DFT results

Fe₂PdPt (#65) | r²SCAN | mean Bader charge (Fe) 0.69 e | mean Bader charge (Pd) -0.49 e | mean Bader charge (Pt) -0.88 e
LaMgCu₂ (#59) | r²SCAN | mean Bader charge (La) 1.27 e | mean Bader charge (Mg) 1.31 e | mean Bader charge (Cu) -1.29 e
Mg₅PtZn₄ (#123) | r²SCAN | mean Bader charge (Mg) 1.56 e | mean Bader charge (Pt) -2.09 e | mean Bader charge (Zn) -1.43 e
Fr3AuSn4 (Pmmn) | r²SCAN | mean Bader charge (Fr) 0.73 e | mean Bader charge (Au) -0.85 e | mean Bader charge (Sn) -0.33 e
BaMnF₆ (#166) | r2SCAN+U | mean Bader charge (Ba) 1.79 e | mean Bader charge (Mn) 2.27 e | mean Bader charge (F) -0.68 e
HfTiFeRu (P4mm) | r²SCAN | mean Bader charge (Hf) 1.38 e | mean Bader charge (Ti) 1.36 e | mean Bader charge (Fe) -1.18 e | mean Bader charge (Ru) -1.55 e
olivine-type NaGdGeO₄ | r²SCAN | mean Bader charge (Na) 0.88 e | mean Bader charge (Gd) 2.22 e | mean Bader charge (Ge) 2.41 e | mean Bader charge (O) -1.38 e
HfTiNb₁₄ (#65) | r²SCAN | mean Bader charge (Hf) 0.63 e | mean Bader charge (Ti) 0.91 e | mean Bader charge (Nb) -0.11 e
GdSnGe (#63) | r²SCAN | mean Bader charge (Gd) 1.47 e | mean Bader charge (Sn) -0.50 e | mean Bader charge (Ge) -0.98 e
Ni₃SnSe₄ (#5) | r²SCAN | mean Bader charge (Ni) 0.43 e | mean Bader charge (Sn) 1.10 e | mean Bader charge (Se) -0.60 e
Mn₂NiSi (#216) | r²SCAN | mean Bader charge (Mn) 0.41 e | mean Bader charge (Ni) -0.44 e | mean Bader charge (Si) -0.38 e
Mn₂FeAl (#44) | r²SCAN | mean Bader charge (Mn) -0.14 e | mean Bader charge (Fe) -0.67 e | mean Bader charge (Al) 0.94 e
Sc5IrPt4 (P4/mmm) | r²SCAN | mean Bader charge (Sc) 1.68 e | mean Bader charge (Ir) -1.73 e | mean Bader charge (Pt) -1.66 e
FeIrP (#216) | r²SCAN | mean Bader charge (Fe) 0.62 e | mean Bader charge (Ir) -0.45 e | mean Bader charge (P) -0.17 e
Y₆Sc₂Zn (#136) | r²SCAN | mean Bader charge (Y) 0.72 e | mean Bader charge (Sc) -1.09 e | mean Bader charge (Zn) -2.11 e
V₄Ir₂CN (#164) | r²SCAN | mean Bader charge (V) 1.37 e | mean Bader charge (Ir) -1.02 e | mean Bader charge (C) -1.74 e | mean Bader charge (N) -1.72 e